Computed values

formula  space group  method  remark  net moment [μB/atom]
Mn2Pd5Cu  Cmmm  DFT (r2SCAN)  the magnetic order is undecided  0.00